Computed values

When B<sub>i</sub> diffusion in bixbyite yttria in Ia-3 (+3 charge state) is calculated with HSE06, the migration barrier (in all three dimensions) is 2.28 eV.

When In on Sn's site in CaSn2F6 in P-1 (site 2i at 0.49 0.24 0.13, in the growth that favours it most) is calculated with r2SCAN+rVV10 with HSE06 band edges, the formation energy with Fermi level at valence band top (charge +1) is -0.41 eV, the formation energy with Fermi level at valence band top (charge 0) is 1.13 eV and the formation energy with Fermi level at valence band top (charge -1) is 2.90 eV.